Q: What does DFT-r2SCAN give for ScMgRh2 in P4/mmm?
A: The ⟨V_Bader⟩(Sc) is 9.8 Å3, the ⟨V_Bader⟩(Mg) is 5.2 Å3 and the ⟨V_Bader⟩(Rh) is 23.6 Å3.

Task: estimate the DFT-HSE06 result for Rb4OBrCl in Cmcm.
Answer: calculated smallest direct gap 1.70 eV and calculated band-gap energy (incl. SOC) 1.70 eV

Task: estimate the DFT-r2SCAN result for FePdCu in C2/m.
Answer: modulus of rigidity 58.4 GPa, Young's modulus 157 GPa, Poisson's ratio 0.35, density ρ 9.64 g cm⁻³, bulk modulus of elasticity 172 GPa and Ranganathan–Ostoja-Starzewski anisotropy index 1.7

Q: What does DFT-r2SCAN give for GaTi5S8 in Cm?
A: The sulfur 3p band centre (filled states only, Fermi level at zero) is -4.15 eV.

Q: What does r2SCAN+rVV10 give for BaPd2GeSe4 in I-42m?
A: The density of states at the Fermi energy is 0.20 per eV per atom.

Task: estimate the DFT-r2SCAN result for Sc6GaBi2 in P-62m.
Answer: net magnetization 0.32 T and spin polarization P at the Fermi energy -61 %

Q: What does DFT-r2SCAN give for CaZn2 in P63/mmc?
A: The density of states at the Fermi energy is 0.43 per eV per atom.

Q: What does DFT-r2SCAN give for LaAu4Zn2 in I4/mmm?
A: The (ρλ)_max (worst transport axis) is 14.3 ×10⁻¹⁶ Ω m².